First-principles data

Q: What does HSE06 give for HfTiN₂Se (C2/m) (remark: doubtful: it includes the strain energy of another functional's geometry)?
A: The energy of mixing from Ti2N2Se and Hf2N2Se in the P-3m1 structure is 18.67 meV/atom.

Q: What does PBEsol give for Hf₃TiN₄Se₂ (Cm)?
A: The energy of mixing from Ti2N2Se and Hf2N2Se in the P-3m1 structure is 17.92 meV/atom.